Al3Pt2 (space group P-3m1, No. 164)
functional: rVV10
average volume per atom: 16.7 Å³/atom

cubic perovskite BaIrO3
functional: LAK
spin moment at the Ir site: 0.42 μB

FeTi (space group Pm-3m, No. 221)
functional: rVV10
speed of sound for longitudinal waves: 7.06 km s⁻¹
S-wave velocity VS: 3.90 km s⁻¹
Debye characteristic temperature: 546 K
experimental value: Debye temperature 529 K (CsCl type, Mossbauer lattice temperature from 78-295 K slope, bare Fe atom mass assumed, 57Fe Mossbauer recoil-free fraction)

Ge3Nb5 (space group I4/mcm, No. 140)
functional: DFT-PBE
formation energy from the elements: -0.49 eV per atom